First-principles data

MS0 predicts that a neutral aluminum-on-arsenic antisite defect in In$_3$AlAsSb$_3$ in #5 (relative to the pure elements, supercell of 48 atoms) (remark: doubtful: it includes the strain energy of another functional's geometry) has a formation energy of 1.97 eV.
HSE06 gives a neutral vacant copper site (site 1 of 2) in MgCu$_2$ in #194 (copper-rich, 36 atoms/cell) (remark: doubtful: it includes the strain energy of another functional's geometry) a formation energy of 0.80 eV.
r2SCAN+SOC predicts that a neutral aluminum-on-scandium antisite defect (site 3 of 3) in Sc$_3$In$_3$AlN$_7$ in #160 (42-atom host supercell) has a calculated widest gap near the Fermi level of 1.511 eV and a calculated gap between filled and empty levels of 1.511 eV.
PBEsol gives tungsten-site vanadium in Rb$_3$NaW$_2$O$_8$ in #164 (1 of 6 replaced) a net spin moment of the cell of 1 μB and a largest spin moment on one atom of 0.343 μB.
HSE06 gives the (010) surface of HfTa$_2$MoC$_4$ in #12 (6.3 Å slab) (remark: doubtful: it includes the strain energy of another functional's geometry) a surface energy of 3.36 J/m2.
r²SCAN gives ordered V$_3$Sn$_{0.5}$Ge$_{0.5}$ in #200 a density of states within about 0.4 eV of the Fermi level of 1.250 states/eV per atom.
HSEsol predicts that a neutral Pd-on-Zr antisite in ZrPdAs in P31m (27-atom cell) has a density of states within about 0.4 eV of the Fermi level of 0.374 states/eV per atom.
r2SCAN+D3(BJ)-ATM predicts that a neutral silicon-on-titanium antisite defect (site 1 of 2) in Ti$_2$VSi$_3$ in #38 (36-atom host supercell) has a density of states within about 0.4 eV of the Fermi level of 0.540 states/eV per atom.
PBEsol predicts that a neutral copper-on-cobalt antisite defect (site 2 of 2) in Co$_2$NiCu$_5$ in #25 (32-atom host supercell) has a density of states within about 0.4 eV of the Fermi level of 0.775 states/eV per atom, a spin polarisation near the Fermi level of -40.11 %, a net spin moment of the cell of 11.4 μB and a largest spin moment on one atom of 1.608 μB.
PBEsol+DMFT predicts that Y$_2$CoAl in #123 has a largest lasting moment of a d shell in the paramagnet of 0.600 μB and a largest instantaneous moment of a d shell of 1.543 μB.
BLYP gives the (100) surface of La$_2$NBi in #129 (7.2 Å slab) (remark: doubtful: it includes the strain energy of another functional's geometry) a surface energy of 0.72 J/m2.
HSE06 predicts that the (110) surface of TiNb$_3$ in #225 (18.4 Å slab) (remark: doubtful: it includes the strain energy of another functional's geometry) has a surface energy of 2.12 J/m2.
HSEsol gives tellurium-site phosphorus (6-fold site) in a sheet of VTe$_5$ (1 of 30 replaced) (remark: doubtful: this k-mesh is coarse for a metal) a work function of 4.66 eV.
QSGW gives ZnGa4GeN6 in Cm a calculated widest gap near the Fermi level of 3.322 eV and a calculated gap between filled and empty levels of 3.322 eV.
HSE06 predicts that the (110) surface of HfAuIn in I4/mmm (7.2 Å film) has a density of states within about 0.2 eV of the Fermi level of 0.375 states/eV per atom.
HSEsol predicts that a neutral antimony-on-scandium antisite defect (site 1 of 2) in a sheet of Sc$_2$Bi$_2$Sb$_2$Te$_9$ (30-atom host supercell) (remark: doubtful) has an ionization energy of 5.60 eV.